First-principles data

## CaLa2ZrO6 [R-3], (10-10) surface, 6.9 Å film
MACE-MPA-0 (machine-learned potential) results
E_surf: 0.8 J/m²

## monoclinic ordered Cs₀.₅K₀.₅InI₂ [P2/m, No. 10], neutral vacancy on the iodine sublattice (next to 1 Cs, 3 In and 2 K), 32-atom cell, μi = μi(pure element)
GGA-PBEsol results
E_f: 3.0 eV

## orthorhombic ordered Hf₂.₅Zr₀.₅ZnO [Amm2, No. 38]
MACE-MPA-0 (machine-learned potential) results
polycrystalline shear wave velocity: 2.392 km/s
Debye temperature (elastic): 313.6 K

## tetragonal LaRhSiN [P4/nmm, No. 129], (100) facet, film thickness 7.9 Å
r2SCAN+SOC results
DOS near EF (about ±0.2 eV): 0.326 states/eV per atom

## rhombohedral Ag₂PbMnCl₆ [R3̄, No. 148], neutral vacancy on the chlorine sublattice, 30-atom supercell
GAM results
cell spin magnetic moment: 16 Bohr magnetons
highest spin moment of any atom: 4.557 Bohr magnetons

## monoclinic Rb₂VSe₅ [C2, No. 5], (001) facet, film thickness 14.8 Å
r2SCAN+rVV10 results
remark: not the ground state; doubtful: it includes the strain energy of another functional's geometry
E_surf: 0.3 J/m²

## thortveitite-type Ca₂As₂O₇, tin-on-arsenic substitution, sublattice concentration 1/6
PBEsol+D3(BJ) results
cell spin magnetic moment: 0.993 Bohr magnetons
highest spin moment of any atom: 0.574 Bohr magnetons

## monoclinic Ti₃RhCo₈ [P2/m, No. 10]
r²SCAN results
remark: doubtful
Debye temperature (elastic): 362.3 K

## trigonal Cd₅HgSe₃Te₃ [P3m1, No. 156], neutral vacancy on the tellurium sublattice (site 3 of 3), 36-atom supercell
HSE results
computed largest spacing between adjacent energy levels near the Fermi level: 0.785 eV
computed energy separation between the highest filled and lowest empty states: 0.785 eV

## monoclinic ordered Ga₁.₅Al₀.₅Se₀.₅Te₂.₅ [Cm, No. 8]
PET-OMAD-S (machine-learned potential) results
remark: without LO-TO splitting
highest optical phonon frequency at Γ: 347 cm-1

## Zr2FeIn [P4/mmm], (110) surface, 4.4 Å film
LDA results
remark: doubtful
total magnetic moment per atom: 0.0 Bohr magnetons per atom

## hexagonal Sr₂PdCuAs₂ [P6̄m2, No. 187]
GGA-PBEsol results
bulk modulus: 68 GPa

## ScOI, fluorine-on-oxygen substitution (site 2 of 2) in a sheet, sublattice concentration 1/8
SCAN+rVV10 results
electron work function: 3.6 eV

## Au6AgIn2, (100) film, about 9 Å thick, with Cd for the outermost In
GGA-PBEsol results
remark: doubtful
DOS near EF (about ±0.2 eV): 0.331 states/eV per atom

## rhombohedral AuCuF₆ [R3̄, No. 148], (112̄0) facet, film thickness 10.6 Å
GGA-PBEsol results
computed Eg: 0.0 eV

## orthorhombic Sc₃CP [Cmcm, No. 63], (110) facet, film thickness 10.0 Å
optPBE-vdW results
DOS near EF (about ±0.2 eV): 0.962 states/eV per atom